{"compound": "Sr₂HgGe", "space_group": "P4/mmm, No. 123", "system": "P4/mmm-type order, 33% pairs of dissimilar atoms", "method": "DFT-PBEsol", "remark": "doubtful", "reflectance at 589 nm [%]": 59.73, "refractive index at 589 nm": 2.021, "extinction coefficient at 589 nm": 3.309, "extinction coefficient at 193 nm": 1.373}